Calculated properties

| crystal | symmetry | theory | remark | result |
|---|---|---|---|---|
| orthorhombic CuTiVS4 | Pmma, no. 51 | HSE | - | calculated minimum direct band gap 0.32 eV |
| monoclinic K2UBr4F2 | C2/m, no. 12 | HSE | - | calculated minimum direct band gap 3.40 eV |
| Cu2TiF8 | C2/m | HSE | - | calculated minimum direct band gap 4.98 eV |
| monoclinic ScTaS4 | P2/m, no. 10 | r²SCAN+rVV10 | - | calculated minimum direct band gap 0.44 eV; calculated SOC-corrected band gap 0.28 eV |
| Ti2O(PO4)2 | C2/m | HSE | - | calculated minimum direct band gap 4.40 eV; calculated SOC-corrected band gap 4.28 eV |
| monoclinic CsBiMgSe3 | P2_1/m, no. 11 | HSE | - | calculated minimum direct band gap 2.50 eV; calculated SOC-corrected band gap 1.64 eV; calculated smallest direct gap including spin–orbit coupling (SOC) 1.87 eV |
| monoclinic Sm2DyErN4 | P2/m, no. 10 | r²SCAN | 4f levels left out | calculated minimum direct band gap 0.25 eV |
| monoclinic SrSF | C2/m, no. 12 | HSE | - | calculated minimum direct band gap 3.98 eV; calculated SOC-corrected band gap 3.93 eV |
| monoclinic CaPd2F6 | C2/c, no. 15 | HSE | - | calculated minimum direct band gap 2.73 eV; calculated SOC-corrected band gap 2.70 eV |
| double perovskite Sr2ScSbO6 | P2_1/c, no. 14 | GW (G0W0 from r²SCAN) | - | calculated minimum direct band gap 6.56 eV; Z_VBM 0.78; quasiparticle weight at the conduction band minimum 0.83; calculated SOC-corrected band gap 6.57 eV; calculated smallest direct gap including spin–orbit coupling (SOC) 6.57 eV |
| RbNiPaTe3 | P21/m | HSE | - | calculated minimum direct band gap 0.88 eV |
| triclinic C18H20CoN4O6 | P-1, no. 2 | HSE | - | calculated minimum direct band gap 4.21 eV |
| Bi2NiTiO6 | R3 | HSE | - | calculated minimum direct band gap 3.76 eV; calculated SOC-corrected band gap 3.47 eV |
| rhombohedral CsNa2GaF6 | R3, no. 146 | HSE | - | calculated minimum direct band gap 8.17 eV; calculated SOC-corrected band gap 8.01 eV |
| monoclinic Sr2NbN3 | C2/c, no. 15 | HSE | - | calculated minimum direct band gap 2.40 eV; calculated SOC-corrected band gap 1.97 eV |
| orthorhombic Na2PbAt4 | Cmmm, no. 65 | HSE | - | calculated minimum direct band gap 3.10 eV; calculated SOC-corrected band gap 2.01 eV; calculated smallest direct gap including spin–orbit coupling (SOC) 2.05 eV |